Simulation summary

β-silicon nitride(0001) slab (No. 176), film thickness 5.8 Å by DFT-PBEsol → calculated smallest direct gap 2.335 eV; vs experimental value: bulk Si3N4 (c (cubic), Fd-3m): band gap 4.8 eV
AlIn2P3 (No. 44) by HSE06@PBE → calculated smallest direct gap 2.121 eV